Relaxed structures from a DFT study of Ga on Al's site at the Al core of the 30° Shockley partial in AlSb (F-43m)

They can include metastable forms and reference structures, such as a clean host or a free molecule. Learned potentials proposed many of the starting structures, and made any amorphous part.

The defect in the dipole's cell (Al287GaSb288, charge +2), relaxed in r2SCAN:
576
Lattice="23.3494 -21.4254 1.0394 22.1577 21.4254 -0.9375 0 0 17.4789" pbc="T T T"
Sb 13.608 10.251 -0.402
Al 16.149 11.131 -0.267
Al 31.293 11.139 -0.331
Sb 18.726 6.688 -0.214
Sb 26.308 6.671 -0.181
Al 21.255 7.566 -0.18
Al 28.823 7.556 -0.238
Sb 21.225 10.242 -0.197
Sb 28.788 10.228 -0.245
Al 23.751 11.125 -0.192
Sb 16.178 13.816 -0.239
Sb 23.752 13.802 -0.155
Al 18.716 14.699 -0.166
Al 26.271 14.69 -0.187
Al 18.798 4.014 -0.14
Al 26.384 3.998 -0.118
Sb 18.788 17.379 -0.069
Sb 26.297 17.367 -0.103
Al 24.001 0.436 0.04
Al 16.571 0.46 0.047
Al 21.326 18.285 -0.047
Sb 14.116 -0.486 0.135
Al 14.14 -3.168 0.298
Al 29.273 -3.118 0.256
Sb 31.91 -7.56 0.421
Sb 34.46 -3.912 0.416
Al 11.684 -6.867 0.499
Al 34.44 -6.616 0.523
Sb 11.71 -4.237 0.505
Sb 9.134 -7.631 0.638
Al 6.642 -3.148 0.766
Al 37.013 -3.058 0.91
Sb 6.695 -0.455 0.928
Al 4.247 0.491 1.042
Sb 44.896 -0.459 1.164
Al 42.395 0.451 1.236
Sb 4.607 3.147 1.316
Sb 37.16 -0.399 1.397
Al 7.176 4.017 1.39
Sb 7.236 6.695 1.494
Al 37.57 4.076 1.619
Sb 37.619 6.737 1.664
Al 9.788 7.55 1.701
Sb 12.437 3.076 1.824
Sb 35.072 3.226 1.823
Al 32.586 7.619 1.807
Sb 32.567 10.279 1.83
Al 12.341 11.171 1.759
Sb 14.907 6.685 1.866
Sb 30.093 6.68 1.939
Sb 17.425 10.25 1.931
Al 27.528 11.116 1.947
Sb 10.434 -0.668 1.994
Al 14.965 4.007 1.952
Al 30.157 4.005 2.007
Sb 22.523 6.676 2.014
Al 17.443 7.57 1.957
Al 25.044 7.559 2.004
Sb 25.01 10.233 1.99
Al 19.958 11.131 1.985
Sb 19.974 13.812 2.023
Sb 27.519 13.788 1.98
Al 22.502 14.7 2.04
Sb 32.761 -0.446 2.125
Sb 20.073 3.118 2.068
Sb 27.651 3.108 2.071
Al 22.596 4.001 2.081
Sb 22.558 17.379 2.134
Al 25.081 18.285 2.108
Sb 25.302 -0.456 2.22
Al 20.237 0.449 2.244
Al 27.814 0.435 2.181
Sb 17.729 -0.447 2.292
Al 12.819 0.45 2.253
Sb 20.399 -18.295 2.394
Al 22.918 -17.384 2.351
Sb 22.993 -14.71 2.443
Al 22.993 -6.686 2.45
Sb 22.929 -4.011 2.376
Al 17.877 -3.12 2.404
Al 25.452 -3.128 2.382
Al 17.971 -13.804 2.509
Al 25.522 -13.818 2.451
Sb 17.978 -11.133 2.537
Sb 25.548 -11.141 2.483
Al 28.081 -10.257 2.53
Al 20.495 -10.246 2.486
Sb 20.471 -7.572 2.467
Sb 28.073 -7.578 2.501
Sb 15.376 -4.029 2.498
Sb 30.567 -4.008 2.481
Al 33.092 -3.072 2.533
Al 15.42 -6.705 2.55
Al 30.607 -6.687 2.582
Al 10.398 -3.282 2.616
Sb 33.163 -11.178 2.689
Al 12.935 -10.288 2.676
Sb 12.921 -7.626 2.709
Sb 35.712 -7.556 2.738
Ga 35.048 0.72 2.725
Al 7.872 -6.755 2.837
Sb 7.883 -4.091 2.9
Al 38.259 -6.701 2.974
Al 8.16 0.461 2.998
Sb 38.321 -4.018 3.068
Al 40.88 -3.144 3.16
Sb 3.077 -0.457 3.233
Al 0.584 0.463 3.299
Sb 41.148 -0.474 3.401
Al 38.648 0.402 3.511
Sb 8.498 3.086 3.559
Sb 38.804 3.1 3.755
Al 11.076 3.914 3.942
Sb 11.072 6.617 3.915
Al 36.367 7.611 3.866
Al 33.865 4.181 3.997
Sb 33.829 6.818 4
Al 13.606 7.554 4.028
Sb 13.608 10.25 3.969
Al 31.308 11.139 4.035
Al 28.831 7.569 4.128
Sb 28.795 10.241 4.122
Al 16.146 11.137 4.105
Sb 16.168 13.823 4.135
Sb 16.253 3.116 4.177
Sb 31.423 3.106 4.179
Al 18.788 4.004 4.234
Al 26.386 4 4.25
Sb 18.72 6.68 4.157
Sb 26.317 6.674 4.186
Al 21.25 7.563 4.191
Sb 21.226 10.241 4.172
Al 23.752 11.128 4.178
Sb 23.763 13.807 4.213
Al 18.707 14.7 4.21
Al 26.285 14.698 4.181
Al 31.514 0.41 4.32
Sb 23.873 3.112 4.275
Sb 18.769 17.38 4.314
Sb 26.34 17.38 4.263
Al 21.304 18.283 4.329
Sb 21.535 -0.45 4.417
Sb 29.016 -0.462 4.412
Al 24.04 0.44 4.396
Al 16.405 0.452 4.445
Sb 24.162 -18.285 4.534
Al 26.7 -17.379 4.547
Al 19.144 -17.394 4.592
Sb 26.78 -14.704 4.64
Al 21.733 -13.817 4.635
Sb 24.259 -7.575 4.644
Sb 19.15 -4.015 4.585
Sb 26.73 -4.02 4.589
Al 21.661 -3.123 4.552
Al 29.257 -3.125 4.631
Sb 13.876 -0.467 4.562
Sb 19.216 -14.716 4.679
Al 29.321 -13.82 4.708
Sb 21.752 -11.14 4.668
Sb 29.359 -11.138 4.728
Al 16.721 -10.253 4.732
Al 24.277 -10.252 4.664
Sb 16.698 -7.583 4.72
Al 19.21 -6.689 4.654
Al 26.789 -6.695 4.672
Al 14.097 -3.138 4.672
Sb 14.215 -11.159 4.83
Al 31.899 -10.251 4.849
Sb 31.915 -7.557 4.79
Sb 34.482 -3.91 4.778
Al 11.625 -6.695 4.876
Al 34.449 -6.617 4.889
Sb 11.589 -3.997 4.889
Sb 9.128 -7.618 5.007
Al 6.708 -3.154 5.131
Sb 6.972 -0.471 5.238
Al 37.061 -3.108 5.258
Al 35.125 0.714 5.276
Al 4.444 0.46 5.372
Sb 44.817 -0.459 5.56
Al 42.318 0.454 5.644
Sb 37.437 -0.482 5.724
Sb 4.636 3.132 5.675
Al 7.194 4.007 5.74
Sb 7.247 6.689 5.851
Al 37.606 4.084 5.953
Sb 37.631 6.744 6.032
Sb 35.114 3.239 6.13
Al 9.794 7.55 6.063
Al 12.34 11.173 6.129
Sb 12.397 3.05 6.217
Sb 14.895 6.667 6.24
Al 32.579 7.628 6.211
Sb 32.565 10.286 6.214
Al 14.942 3.983 6.33
Al 30.148 4.01 6.344
Sb 30.087 6.685 6.308
Al 17.433 7.56 6.327
Sb 17.422 10.241 6.298
Al 27.528 11.111 6.318
Sb 20.08 3.119 6.435
Sb 27.644 3.109 6.442
Sb 22.525 6.676 6.382
Al 25.047 7.558 6.37
Sb 25.009 10.231 6.359
Al 19.956 11.125 6.354
Sb 19.977 13.805 6.388
Sb 27.513 13.783 6.356
Al 22.505 14.698 6.404
Sb 32.954 -0.398 6.464
Al 22.601 4.002 6.45
Sb 22.566 17.378 6.493
Al 25.09 18.289 6.462
Sb 17.759 -0.452 6.593
Sb 25.27 -0.459 6.612
Al 20.259 0.449 6.577
Al 27.771 0.436 6.585
Al 22.906 -17.383 6.726
Sb 20.382 -18.294 6.77
Sb 22.988 -14.708 6.814
Al 25.516 -13.81 6.823
Sb 20.469 -7.57 6.844
Al 22.99 -6.687 6.824
Sb 15.378 -4.036 6.839
Sb 22.925 -4.013 6.752
Sb 30.59 -3.989 6.845
Al 17.879 -3.125 6.758
Al 25.447 -3.13 6.756
Al 12.664 0.432 6.804
Al 17.98 -13.799 6.876
Sb 17.98 -11.129 6.911
Sb 25.548 -11.133 6.853
Al 20.497 -10.244 6.859
Al 28.083 -10.249 6.903
Sb 28.082 -7.569 6.87
Al 15.426 -6.71 6.905
Al 30.618 -6.673 6.949
Al 33.123 -3.049 6.888
Al 12.935 -10.291 7.013
Sb 12.924 -7.63 7.005
Sb 33.165 -11.179 7.056
Sb 35.708 -7.555 7.112
Al 7.867 -6.766 7.216
Al 10.372 -3.277 7.191
Sb 7.862 -4.105 7.307
Al 38.254 -6.701 7.358
Sb 38.303 -4.018 7.469
Al 40.86 -3.135 7.545
Sb 3.123 -0.45 7.526
Al 0.625 0.464 7.616
Al 8 0.489 7.554
Sb 10.367 -0.66 7.808
Sb 41.054 -0.456 7.826
Sb 8.46 3.117 7.95
Al 38.547 0.473 7.976
Sb 38.783 3.147 8.139
Al 36.364 7.617 8.233
Al 11.053 3.929 8.324
Sb 11.062 6.628 8.288
Sb 13.608 10.251 8.338
Al 33.868 4.054 8.351
Sb 33.855 6.726 8.358
Al 13.601 7.557 8.398
Al 31.293 11.14 8.409
Sb 16.274 3.117 8.544
Sb 31.392 3.133 8.536
Sb 18.726 6.688 8.525
Al 28.824 7.556 8.502
Sb 21.225 10.242 8.543
Sb 28.788 10.228 8.494
Al 16.149 11.13 8.473
Al 23.75 11.125 8.547
Sb 16.179 13.814 8.502
Al 31.61 0.471 8.616
Sb 23.87 3.109 8.648
Al 18.798 4.015 8.6
Al 26.385 3.999 8.623
Sb 26.308 6.672 8.559
Al 21.255 7.566 8.56
Sb 23.751 13.803 8.585
Al 18.716 14.698 8.575
Al 26.27 14.691 8.552
Sb 26.296 17.367 8.637
Sb 29.101 -0.45 8.745
Sb 18.789 17.378 8.671
Al 21.326 18.285 8.693
Sb 21.488 -0.449 8.799
Al 24.001 0.436 8.781
Al 16.571 0.46 8.787
Sb 24.172 -18.285 8.894
Al 26.711 -17.382 8.902
Al 21.647 -3.121 8.923
Sb 14.116 -0.486 8.875
Al 19.141 -17.389 8.971
Sb 26.784 -14.707 9
Al 21.733 -13.816 9.008
Sb 21.756 -11.139 9.039
Al 24.28 -10.249 9.036
Sb 24.267 -7.573 9.013
Al 19.196 -6.686 9.026
Al 26.796 -6.689 9.04
Sb 19.132 -4.01 8.957
Sb 26.742 -4.012 8.956
Al 14.14 -3.168 9.038
Al 29.272 -3.118 8.994
Sb 19.214 -14.712 9.051
Al 29.327 -13.831 9.071
Sb 29.359 -11.146 9.096
Al 16.709 -10.252 9.103
Sb 16.681 -7.579 9.093
Sb 14.192 -11.138 9.2
Al 31.898 -10.256 9.217
Sb 31.91 -7.561 9.161
Al 11.684 -6.867 9.238
Sb 11.71 -4.237 9.245
Sb 34.461 -3.912 9.155
Al 34.441 -6.617 9.262
Sb 9.134 -7.631 9.378
Al 6.642 -3.148 9.506
Al 37.019 -3.073 9.647
Sb 6.694 -0.455 9.668
Al 4.246 0.491 9.782
Sb 44.898 -0.459 9.904
Al 42.398 0.45 9.976
Sb 37.198 -0.413 10.12
Sb 4.606 3.146 10.055
Al 7.176 4.016 10.13
Sb 7.236 6.695 10.233
Al 37.579 4.08 10.356
Sb 37.622 6.74 10.403
Al 9.788 7.55 10.44
Al 32.587 7.618 10.547
Al 12.34 11.171 10.499
Sb 12.437 3.076 10.563
Sb 35.074 3.251 10.552
Sb 14.907 6.685 10.606
Sb 32.568 10.278 10.57
Sb 10.434 -0.668 10.733
Al 14.965 4.007 10.691
Al 30.162 4.004 10.746
Sb 30.094 6.679 10.679
Al 17.443 7.57 10.697
Al 25.044 7.559 10.744
Sb 17.425 10.249 10.671
Sb 25.01 10.233 10.729
Al 19.958 11.131 10.725
Al 27.528 11.116 10.687
Sb 27.519 13.788 10.72
Sb 20.074 3.118 10.808
Sb 27.654 3.108 10.811
Al 22.597 4.001 10.821
Sb 22.523 6.676 10.753
Sb 19.974 13.811 10.764
Al 22.502 14.7 10.78
Al 25.081 18.285 10.848
Sb 32.745 -0.456 10.857
Al 27.817 0.435 10.921
Sb 22.557 17.379 10.875
Sb 25.304 -0.456 10.96
Sb 17.729 -0.447 11.032
Al 20.237 0.449 10.984
Al 12.818 0.45 10.992
Sb 20.398 -18.295 11.134
Al 22.918 -17.385 11.092
Sb 22.93 -4.01 11.115
Al 17.877 -3.12 11.143
Al 25.453 -3.127 11.121
Sb 22.993 -14.71 11.183
Al 17.974 -13.802 11.248
Al 25.521 -13.818 11.19
Sb 25.547 -11.142 11.223
Al 20.496 -10.245 11.225
Sb 20.472 -7.571 11.206
Sb 28.072 -7.58 11.24
Al 22.993 -6.685 11.189
Sb 15.376 -4.029 11.238
Sb 30.564 -4.012 11.22
Sb 17.979 -11.132 11.276
Al 28.08 -10.258 11.27
Al 15.42 -6.705 11.29
Al 30.605 -6.689 11.321
Al 33.089 -3.081 11.272
Sb 33.163 -11.179 11.428
Al 12.936 -10.288 11.416
Sb 12.921 -7.626 11.449
Al 10.398 -3.282 11.356
Al 35.056 0.713 11.368
Sb 35.712 -7.556 11.478
Al 7.872 -6.756 11.577
Sb 7.883 -4.091 11.639
Al 38.259 -6.704 11.715
Al 8.16 0.461 11.737
Sb 38.321 -4.022 11.81
Al 40.881 -3.145 11.901
Sb 3.077 -0.457 11.974
Al 0.584 0.463 12.041
Sb 41.151 -0.475 12.143
Al 38.651 0.398 12.26
Sb 8.498 3.086 12.298
Sb 38.802 3.099 12.495
Al 36.368 7.611 12.606
Al 11.076 3.914 12.681
Al 33.871 4.177 12.746
Sb 11.072 6.618 12.655
Sb 33.831 6.815 12.741
Sb 13.608 10.25 12.709
Al 13.605 7.554 12.767
Al 16.145 11.137 12.845
Al 31.309 11.137 12.776
Sb 16.252 3.116 12.917
Sb 31.428 3.103 12.919
Sb 18.72 6.68 12.897
Sb 26.318 6.674 12.926
Al 21.25 7.563 12.931
Al 28.832 7.569 12.867
Sb 21.226 10.241 12.912
Sb 28.796 10.24 12.862
Al 23.752 11.127 12.917
Sb 16.168 13.824 12.877
Al 26.285 14.698 12.921
Sb 23.875 3.111 13.015
Al 18.788 4.004 12.974
Al 26.388 3.999 12.989
Sb 23.763 13.807 12.953
Al 18.707 14.7 12.95
Sb 26.34 17.38 13.003
Al 24.043 0.44 13.137
Al 31.524 0.408 13.069
Sb 18.768 17.38 13.055
Al 21.303 18.283 13.07
Sb 29.022 -0.462 13.152
Sb 21.537 -0.45 13.157
Al 16.405 0.452 13.184
Sb 24.162 -18.286 13.274
Al 19.143 -17.396 13.332
Al 26.7 -17.38 13.287
Sb 19.15 -4.015 13.324
Sb 26.731 -4.02 13.328
Al 21.662 -3.122 13.291
Sb 13.876 -0.468 13.301
Sb 19.215 -14.717 13.418
Sb 26.78 -14.705 13.38
Al 21.733 -13.818 13.374
Al 29.321 -13.82 13.448
Sb 21.752 -11.14 13.408
Al 24.277 -10.252 13.404
Sb 24.259 -7.575 13.383
Al 19.21 -6.689 13.393
Al 26.789 -6.695 13.411
Al 14.097 -3.138 13.412
Al 29.258 -3.125 13.371
Sb 29.358 -11.138 13.468
Al 16.721 -10.253 13.471
Sb 16.698 -7.583 13.459
Sb 31.915 -7.557 13.529
Sb 34.48 -3.909 13.519
Sb 14.216 -11.16 13.57
Al 31.899 -10.252 13.588
Al 11.625 -6.695 13.615
Al 34.448 -6.616 13.629
Sb 11.589 -3.998 13.629
Sb 9.129 -7.619 13.747
Al 6.708 -3.154 13.87
Al 37.059 -3.104 13.997
Sb 6.973 -0.471 13.978
Al 35.109 0.711 13.986
Al 4.445 0.46 14.112
Sb 44.815 -0.459 14.302
Al 42.314 0.452 14.388
Sb 4.637 3.132 14.414
Sb 37.427 -0.479 14.469
Al 7.195 4.008 14.479
Sb 7.247 6.689 14.59
Al 37.603 4.08 14.693
Sb 37.63 6.74 14.773
Al 9.794 7.551 14.803
Sb 35.114 3.227 14.88
Al 12.34 11.174 14.868
Sb 12.396 3.05 14.956
Sb 14.895 6.667 14.98
Sb 30.088 6.684 15.048
Al 32.582 7.624 14.954
Sb 17.422 10.241 15.037
Sb 32.566 10.283 14.955
Al 14.942 3.983 15.07
Al 30.151 4.009 15.084
Sb 22.525 6.676 15.121
Al 17.433 7.56 15.066
Al 25.047 7.557 15.109
Sb 25.009 10.231 15.098
Al 19.956 11.125 15.093
Al 27.528 11.111 15.057
Sb 19.977 13.805 15.128
Sb 27.513 13.782 15.096
Al 22.505 14.698 15.144
Sb 32.958 -0.398 15.216
Sb 20.08 3.118 15.174
Sb 27.646 3.108 15.181
Al 22.601 4.002 15.189
Sb 22.566 17.378 15.232
Al 25.09 18.289 15.202
Sb 17.759 -0.453 15.333
Al 20.259 0.449 15.316
Al 27.778 0.435 15.326
Sb 25.275 -0.459 15.352
Sb 20.381 -18.294 15.51
Al 22.905 -17.384 15.466
Sb 22.926 -4.012 15.492
Al 17.879 -3.125 15.497
Al 25.448 -3.13 15.495
Al 12.664 0.432 15.544
Sb 22.987 -14.708 15.554
Al 17.979 -13.8 15.615
Al 25.515 -13.81 15.562
Sb 25.548 -11.134 15.592
Al 20.497 -10.244 15.598
Al 28.083 -10.249 15.642
Sb 20.47 -7.57 15.583
Sb 28.082 -7.569 15.609
Al 15.426 -6.71 15.645
Al 22.991 -6.687 15.563
Sb 15.378 -4.036 15.578
Sb 30.589 -3.99 15.584
Al 33.12 -3.048 15.63
Sb 17.98 -11.13 15.651
Sb 12.924 -7.631 15.744
Al 30.618 -6.674 15.689
Sb 33.165 -11.179 15.796
Al 12.935 -10.292 15.752
Sb 35.707 -7.553 15.851
Al 10.372 -3.277 15.931
Al 7.867 -6.766 15.955
Sb 7.862 -4.105 16.046
Al 38.251 -6.697 16.098
Sb 38.3 -4.012 16.212
Al 40.856 -3.133 16.285
Sb 3.123 -0.451 16.266
Al 8.001 0.489 16.293
Al 0.625 0.464 16.355
Sb 10.368 -0.66 16.547
Sb 41.041 -0.454 16.568
Al 38.525 0.472 16.732
Sb 8.46 3.117 16.689
Sb 38.779 3.147 16.882
Sb 11.062 6.628 17.027
Al 36.363 7.615 16.973
Al 11.054 3.93 17.063
Al 33.872 4.044 17.099
Sb 33.857 6.717 17.102
Al 13.601 7.557 17.137
Sb 16.273 3.117 17.283
Sb 31.391 3.133 17.279
Al 31.618 0.473 17.364
Sb 23.869 3.109 17.387
Sb 29.107 -0.45 17.491
Sb 21.488 -0.449 17.538
Sb 24.173 -18.285 17.633
Al 26.711 -17.382 17.641
Al 19.138 -17.39 17.71
Sb 26.785 -14.707 17.74
Al 21.732 -13.816 17.747
Sb 19.132 -4.01 17.697
Sb 26.743 -4.011 17.696
Al 21.647 -3.121 17.663
Sb 19.213 -14.713 17.791
Al 29.327 -13.831 17.81
Sb 21.756 -11.139 17.778
Sb 29.359 -11.146 17.835
Al 16.708 -10.253 17.842
Al 24.28 -10.249 17.775
Sb 16.681 -7.58 17.833
Sb 24.267 -7.572 17.752
Al 19.196 -6.686 17.765
Al 26.796 -6.688 17.78
Sb 14.192 -11.14 17.94
Al 31.898 -10.255 17.956
